{"compound": "Ga7AsSb6", "space_group": "R3m", "method": "PET-OMat-S (machine-learned potential)", "volume per atom [Å3/atom]": 29.1}
{"compound": "Li2ZnTiH8", "space_group": "P-1", "system": "+3% uniaxial strain along [001]", "method": "PBEsol", "harmonic mean of the directional hole effective masses [m_0]": 1.142, "total energy per atom referenced to zero strain [meV/atom]": 0.124, "applied uniaxial stress (σ > 0 for tension) [GPa]": 0.446}
{"compound": "Cd2SSe", "space_group": "Cm", "system": "Cm order with 56% unlike pairs", "method": "PET-OMAD-S (machine-learned potential)", "E − E(Cm order, 44% unlike pairs) [meV/atom]": -1.454}
{"compound": "SnK₂As₂", "space_group": "Ibam, no. 72", "method": "PBEsol+D3(BJ)", "harmonic mean of the directional hole effective masses [m_0]": 1.299}
{"compound": "TaCu", "space_group": "R-3m", "method": "PBE", "crystallographic density D_x [g/cm³]": 12.92, "mean nearest-neighbor separation [Å]": 2.799, "lattice parameter a [Å]": 2.799, "lattice constant c [Å]": 13.89, "shortest Cu nearest-neighbor distance [Å]": 2.799}
{"compound": "ZrNb3C4", "space_group": "R-3m", "system": "-1% biaxial strain in the (0001) plane", "method": "PBEsol", "lattice parameter a [Å]": 3.147, "lattice constant c [Å]": 31.42, "crystallographic density D_x [g/cm³]": 7.725, "mean nearest-neighbor separation [Å]": 2.230, "distance from niobium to the closest atom in its first coordination shell [Å]": 2.220, "distance from Nb to its farthest first-shell neighbor [Å]": 2.224}
{"compound": "Zr₆CO", "space_group": "P312, no. 149", "method": "PBEsol", "average DOS within approximately ±0.2 eV of the Fermi level [states/eV per atom]": 0.718}
{"compound": "LaYO3", "space_group": "P3m1", "method": "PBE", "lowest optical-branch frequency at the BZ center (negative for an imaginary mode) [cm⁻¹]": 112.7, "orientationally averaged electronic relative permittivity ε_r,∞": 4.607, "polarization-averaged long-wavelength refractive index": 2.147, "birefringence (n_e − n_o)": -0.049}